Q: What does r2SCAN meta-GGA give for a Si dangling bond (backed by three O) with added SH near the interface of SiO2 on Si(001) (3.1 Å into the amorphous SiO2 from interface 1) (remark: one site in one model; the site was built around H, so may be tight; a lower structure may be missing; not checked against measurements)?
A: The binding energy (positive if bound) relative to a free SH radical (charge 0 before and after) is 4.19 eV, the binding energy (positive if bound) relative to a free SH radical (Fermi level at the VBM of Si) is 4.19 eV, the binding energy (positive if bound) relative to a free SH radical (Fermi level at mid-gap of Si) is 4.19 eV and the binding energy (positive if bound) relative to a free SH radical (Fermi level at the CBM of Si) is 4.19 eV.

Q: What does HSE06 hybrid DFT give for a C dangling bond (backed by three Si) with added SH near the interface of SiO2 on the polar faces of 4H-SiC (0.9 Å into the 4H-SiC from its (000-1) carbon-face interface with SiO2 (interface 2)) (remark: one site in one model; the site was built around H, so may be tight; a lower structure may be missing; not checked against measurements)?
A: The binding energy (positive if bound) relative to a free SH radical (charge +1 before and after) is 2.23 eV, the binding energy (positive if bound) relative to a free SH radical (charge 0 before and after) is 1.68 eV, the binding energy (positive if bound) relative to a free SH radical (Fermi level at the VBM of 4H-SiC) is 2.09 eV, the binding energy (positive if bound) relative to a free SH radical (Fermi level at mid-gap of 4H-SiC) is 1.68 eV and the binding energy (positive if bound) relative to a free SH radical (Fermi level at the CBM of 4H-SiC) is 0.38 eV.

Q: What does HSE06 hybrid DFT give for V_O+SH near the interface of amorphous Al2O3 on amorphous InGaZnO4 (0.6 Å deep in a-Al2O3, measured from interface 1) (remark: one site in one model; a lower structure may be missing; the passivant doesn't stay bonded at the defect; includes a wider rearrangement of the stack; not checked against measurements)?
A: The binding energy (positive if bound) relative to a free SH radical (Fermi level at the CBM of amorphous InGaZnO4) is 0.98 eV.

Task: estimate the HSE06 hybrid DFT result for a Si dangling bond (backed by one Ge, one O and one Si) with added SH near the interface of HfO2/SiO2 on Si0.75Ge0.25(001) strained to Si (0.6 Å into the Si0.75Ge0.25 from interface 1, the upper (001) face of Si0.75Ge0.25 against SiO2) (remark: one site in one model; the site was built around H, so may be tight; a lower structure may be missing; not checked against measurements).
Answer: binding energy (positive if bound) relative to a free SH radical (charge 0 before and after) 2.73 eV, binding energy (positive if bound) relative to a free SH radical (Fermi level at the VBM of Si0.75Ge0.25) 2.46 eV, binding energy (positive if bound) relative to a free SH radical (Fermi level at mid-gap of Si0.75Ge0.25) 2.73 eV and binding energy (positive if bound) relative to a free SH radical (Fermi level at the CBM of Si0.75Ge0.25) 2.73 eV

Q: What does HSE06 hybrid DFT give for a Si dangling bond (backed by two N and one O) with added SH near the interface of Si4O5N2 on Si(001) (1.9 Å deep in a-Si4O5N2, measured from interface 1) (remark: one site in one model; the site was built around H, so may be tight; a lower structure may be missing; not checked against measurements)?
A: The binding energy (positive if bound) relative to a free SH radical (charge 0 before and after) is 3.38 eV, the binding energy (positive if bound) relative to a free SH radical (Fermi level at the VBM of Si) is 2.25 eV, the binding energy (positive if bound) relative to a free SH radical (Fermi level at mid-gap of Si) is 2.81 eV and the binding energy (positive if bound) relative to a free SH radical (Fermi level at the CBM of Si) is 3.37 eV.